* SnRb (No. 142), temperature: 600, doping: 19: r²SCAN electron Fermi-surface complexity factor (carrier density 10¹⁹ cm⁻³, T = 600 K) 2.8, peak σS² along the most favorable axis relative to σS² along the least favorable axis at equal n-type doping (600 K) 3.2, p-type complexity factor Nv*K* at 600 K and p = 10¹⁹ cm⁻³ 0.4, p-type power factor anisotropy at 600 K (best-axis peak over worst-axis value at the same doping) 1.2